We ran r2SCAN+rVV10 on a free-standing (110) slab of nonpolar orthorhombic (Pbcn) Hf0.5Zr0.5O2 with 4 cation layers (indices in the a, b, c = 5.0, 5.7, 5.2 Å setting, Hf/Zr alternating plane by plane, after adsorption of 3 H2O per side per 39 Å² cell) (remark: not checked against measurements; it may have no barrier to the lower form; some molecules are loosely bound and turn easily; sensitive to the arrangement of H; only metastable; the k-mesh can miss a band edge) and found that its electron affinity (from the bulk band edge, face with the higher vacuum level) is 2.25 eV and its electron affinity (from the bulk band edge, face with the lower vacuum level) is 1.69 eV.